- Ra3Mo2O9 (P6_3/mmc), no spin: r2SCAN+U heat of formation -2.6 eV/atom
- Cu5O3 (P-3m1): r2SCAN heat of formation -0.5 eV/atom